{"formula": "Mg2Ti3Pt23", "sg": "Pmmm", "xc": "r2SCAN meta-GGA", "bulk modulus [GPa]": 244}
{"formula": "Cs2PbW3O12", "sg": "R32", "xc": "r2SCAN meta-GGA", "bulk modulus [GPa]": 92}
{"formula": "KGa3O5", "sg": "Pna21", "xc": "r2SCAN meta-GGA", "bulk modulus [GPa]": 70}
{"formula": "Li2ZnGeO4", "sg": "Pc", "xc": "r2SCAN meta-GGA", "bulk modulus [GPa]": 91}